First-principles data

| Compound | Space group | Case | Theory | Mean outward displacement of first-shell atoms from the defect site [Å] | max. displacement of host atoms [Å] |
|---|---|---|---|---|---|
| orthorhombic Hf2TiNbSi8 | No. 21 | Hf_Si (q = 0) (next to 3 Hf, 1 Nb, 9 Si and 1 Ti), 36-atom cell | r²SCAN | 0.027 | 0.204 |